GAM gives chalcopyrite magnesium germanium phosphide a formation enthalpy of -0.1 eV per atom.

PET-OMAD-S (machine-learned potential) gives YNbN2 [P63/mmc] (+4.5% biaxial strain in the (0001) plane) an E_strain of 68.77 meV/atom and a mean in-plane stress (negative in compression) of 19.35 GPa.

SOGGA gives Cd7S4Te3 [Imm2] a hole effective mass (harmonic mean over directions) of 0.179 m0.

r2SCAN meta-GGA gives LiZn2ScSe4 [I-42m] a calculated band gap Eg of 2.5 eV.